Simulation summary

1. In2Ga3AlSb4As2 [Cm]: PBEsol ρ 5.364 g/cm3, mean nearest-neighbour distance 2.586 angstrom, lattice parameter a 16.10 angstrom, lattice constant b 4.301 angstrom, unit cell dimension c 10.26 angstrom, conventional-cell β 106.0 deg
2. TiS [P-6m2, no. 187], (11-20) facet, 6.4 Å thin film: PBE (remark: doubtful: it includes the strain energy of another functional's geometry) surface energy 1.6 J m-2
3. AlGaV$_{2}$Se$_{8}$ [C2, no. 5]: PBE0 (remark: doubtful: it includes the strain energy of another functional's geometry) E$_{mix}$ (ref. GaVSe$_{4}$ and AlVSe$_{4}$, both I-4) -0.359 meV atom⁻¹
4. TaO$_{2}$F [P4$_{2}$/mmc, no. 131]: SevenNet-0 (machine-learned potential) volume per atom 15 Å^3/atom